Simulation summary

crystal  system  method  remark  result
C_O in orthorhombic Hf<sub>0.5</sub>Zr<sub>0.5</sub>O<sub>2</sub> between TiN(111) electrodes with 5.6 extra O per nm²  1.4 Å from the outermost atomic plane of the electrode at interface 1, coordinated by 2 Hf and 3 Ti, 6.3×10¹³ cm⁻²  LAK  one site in one model; not checked against measurements  formation energy at the electrode's Fermi level (against graphite and O2 molecules) 3.52 eV
H_i in a supercell of a-ZrO<sub>2</sub> between TiN(001) electrode slabs with an added 5.2 O per nm²  2.0 Å from the outermost atomic plane of the electrode at interface 1, 8.6×10¹³ cm⁻²  HSE  one site in one model; not checked against measurements  formation energy at the electrode's Fermi level (against H2 molecules) -0.02 eV
oxygen interstitial in an amorphous HfO<sub>2</sub> capacitor stack with TaN(001) electrodes and 4.8 additional O atoms per nm²  3.2 angstrom beneath interface no. 1 within the electrode, 8.0×10¹³ per square centimetre  GGA-PBEsol  one site in one model; includes a wider rearrangement of the stack; not checked against measurements  formation energy at the electrode's Fermi level (against O2 molecules) -1.54 eV
La on Hf's site in a stack of monoclinic HfO2(010) between Mo(110) electrodes with 5.6 more O per nm²  10.6 Å from the electrode's outer plane at interface 2, in the monoclinic HfO2, at a site bonded to 7 O, 9.4×10¹³ per cm²  HSE  one site in one model; a hybrid's energy for a metal is a doubtful reference; not checked against measurements  formation energy at the electrode's Fermi level (against double hcp La and hcp Hf) 1.14 eV